{"compound": "SrCu7O12", "space_group": "Im-3", "system": "C substituting for O, 1 in 24", "method": "r²SCAN", "remark": "doubtful", "substitution energy [eV]": 2.4}
{"compound": "Sr3Ga3Ge2TaO14", "space_group": "P321", "system": "Pb dopant on a Ga site, 1 in every 6 substituted", "method": "HSE06", "remark": "doubtful: it includes the strain energy of another functional's geometry", "substitution energy [eV]": 4.3}
{"compound": "RhCoCu2Al6", "space_group": "P3m1", "system": "Hg substituting for Al (next to 6 Al, 1 Co, 1 Cu and 3 Rh), 1 in 18", "method": "HSE06", "substitution energy [eV]": 1.9}
{"compound": "Hf2ZrSnSe8", "space_group": "P3m1", "system": "Sb substituting for Se (site 2 of 8), 1 in 24", "method": "vdW-DF2", "remark": "doubtful", "substitution energy [eV]": 2.3}
{"compound": "Ti2WNb2C5 (titanium tungsten niobium carbide)", "space_group": "R3m", "system": "Hf dopant on a Nb site (site 2 of 2), 1 in every 8 substituted", "method": "r²SCAN", "substitution energy [eV]": -0.8}
{"compound": "Fe2CoSn intermetallic", "space_group": "F-43m", "system": "In dopant on a Sn site, 1 in every 8 substituted", "method": "r2SCAN+rVV10", "substitution energy [eV]": 0.3}
{"compound": "YSc3In2N6 (yttrium scandium indium nitride)", "space_group": "Pm", "system": "Sn dopant on an In site (site 2 of 2), 1 in every 4 substituted", "method": "HSE06", "remark": "doubtful: it includes the strain energy of another functional's geometry", "substitution energy [eV]": 1.2}
{"compound": "kawazulite (Bi2Te2Se)", "system": "As dopant on a Bi site, 1 in every 14 substituted", "method": "PET-OMat-S (machine-learned potential)", "remark": "doubtful: it includes the strain energy of another functional's geometry", "substitution energy [eV]": 0.7}
{"compound": "Bi3TeS2", "space_group": "P-3m1", "system": "Se substituting for S (6-fold site), 1 in 12", "method": "MACE-MPA-0+D3(BJ) (machine-learned potential)", "substitution energy [eV]": 0.1}
{"compound": "wolframite nickel tungsten oxide", "system": "Y dopant on a W site, 1 in every 4 substituted", "method": "r²SCAN", "remark": "not the ground state; doubtful", "substitution energy [eV]": 1.3}
{"compound": "Rb2VCl5Br", "space_group": "I4mm", "system": "Ta dopant on a vanadium site, 1 in every 4 substituted", "method": "SCAN+rVV10", "remark": "doubtful: it includes the strain energy of another functional's geometry", "substitution energy [eV]": -1.7}
{"compound": "Ta4Al3", "space_group": "P6/mmm", "system": "Hf substituting for Ta (8-fold site), 1 in 16", "method": "r²SCAN", "substitution energy [eV]": 0.0}
{"compound": "RuAgF6 (ruthenium silver fluoride)", "space_group": "P-31c", "system": "Co dopant on a Ru site, 1 in every 6 substituted", "method": "PBEsol", "substitution energy [eV]": 1.2}
{"compound": "HfTiRh6", "space_group": "P4/mmm", "system": "Mn substituting for Hf, 1 in 4", "method": "PET-OMat-S (machine-learned potential)", "substitution energy [eV]": 2.8}
{"compound": "ZrAgCu intermetallic", "space_group": "P-6m2", "system": "Hf dopant on a Zr site, 1 in every 12 substituted", "method": "HSE06", "substitution energy [eV]": 0.2}
{"compound": "6R-tantalum disulphide", "system": "C dopant on a S site (site 3 of 4), 1 in every 16 substituted", "method": "r2SCAN+D3(BJ)+SOC", "remark": "doubtful: it includes the strain energy of another functional's geometry", "substitution energy [eV]": 3.3}
{"compound": "W4MoC5 (tungsten molybdenum carbide)", "space_group": "P-6m2", "system": "Ta dopant on a W site (site 1 of 2), 1 in every 16 substituted", "method": "MACE-MPA-0 (machine-learned potential)", "substitution energy [eV]": -0.2}
{"compound": "In7P3As4", "space_group": "R3", "system": "Ge dopant on an As site (site 2 of 2), 1 in every 8 substituted", "method": "HSE06", "remark": "doubtful: it includes the strain energy of another functional's geometry", "substitution energy [eV]": 1.8}
{"compound": "Hg2Zn6S5Se3", "space_group": "R3m", "system": "As dopant on a Se site (site 1 of 3), 1 in every 9 substituted", "method": "SOGGA", "remark": "doubtful: it includes the strain energy of another functional's geometry", "substitution energy [eV]": 1.9}
{"compound": "stannite-type Cu2ZnGeTe4", "system": "Re dopant on a Ge site, 1 in every 5 substituted", "method": "r2SCAN+D3(BJ)-ATM", "substitution energy [eV]": 2.3}
{"compound": "A15 Mo3Ir", "system": "Pd dopant on an Ir site, 1 in every 8 substituted", "method": "SevenNet-0 (machine-learned potential)", "substitution energy [eV]": 0.9}
{"compound": "Ag2V3S6Te", "space_group": "P-62m", "system": "Zn dopant on an Ag site, 1 in every 6 substituted", "method": "r²SCAN", "substitution energy [eV]": -0.2}
{"compound": "CaZrTeO6", "space_group": "P312", "system": "H dopant on an O site, 1 in every 18 substituted", "method": "PBEsol", "substitution energy [eV]": 3.9}
{"compound": "Ag2ZnSnTe4", "space_group": "I-42m", "system": "Cu substituting for Zn, 1 in 4", "method": "PBEsol", "substitution energy [eV]": 0.6}
{"compound": "Al8C3N4", "space_group": "R-3m", "system": "Ag dopant on an Al site (next to 3 C), 1 in every 24 substituted", "method": "PBEsol", "substitution energy [eV]": 5.1}
{"compound": "ScRhNiSi3", "space_group": "C2/m", "system": "Sn substituting for Si (3-fold site), 1 in 24", "method": "SCAN+rVV10", "remark": "doubtful: it includes the strain energy of another functional's geometry", "substitution energy [eV]": 0.9}
{"compound": "wolframite-type nickel(II) molybdate", "system": "Hf dopant on a Ni site, 1 in every 4 substituted", "method": "HSE06", "remark": "not the ground state; doubtful: it includes the strain energy of another functional's geometry", "substitution energy [eV]": -5.0}
{"compound": "Ga4As3Sb", "space_group": "Cm", "system": "Bi dopant on a Sb site (site 2 of 2), 1 in every 6 substituted", "method": "r2SCAN+D3(BJ)-ATM", "substitution energy [eV]": 0.6}
{"compound": "CdHg5Te6 (cadmium mercury telluride)", "space_group": "P1", "system": "Zn dopant on a Hg site (site 3 of 5), 1 in every 10 substituted", "method": "PBEsol", "substitution energy [eV]": -0.4}
{"compound": "YSc4Hf", "space_group": "Amm2", "system": "Zr substituting for Y, 1 in 6", "method": "MACE-MPA-0 (machine-learned potential)", "substitution energy [eV]": -0.1}
{"compound": "Zr6SiSb2", "space_group": "P31m", "system": "Nb substituting for Zr (12-fold site), 1 in 18", "method": "PET-OMat-S (machine-learned potential)", "substitution energy [eV]": 0.4}
{"compound": "BaMgTe2O7", "space_group": "Ama2", "system": "Sr dopant on a Ba site, 1 in every 4 substituted", "method": "HSE06", "remark": "doubtful: it includes the strain energy of another functional's geometry", "substitution energy [eV]": 0.3}